Simulation summary

We ran PBE on FeCoPdNi (space group Pmmm) (remark: doubtful) and found that its mean magnitude of the group velocity on the Fermi surface is 3.717 10⁵ m/s.